Simulation summary

crystal & system & method & remark & ε(+2/+1) − E_VBM, a-In2O3 [eV] & ε(+1/0) − E_VBM, a-In2O3 [eV] \\
\hline
near-interfacial V_O defect (neighbor substitution: 2 Hf → 2 La) in the all-amorphous HfO2/In2O3 heterostructure & 1.0 Å into the amorphous HfO2 from interface 1 & HISS & one site in one model; a metastable level in HSE06; the same calculation in HSE06 missed its lab check & 2.39 & 1.20 \\